Calculated properties

Ta8C3N5 (space group Pmm2), Pmm2 order with 46% unlike pairs
functional: MACE-MPA-0 (machine-learned potential)
configurational energy relative to the ordered Pmmm structure containing 58% unlike pairs: -20.26 meV atom⁻¹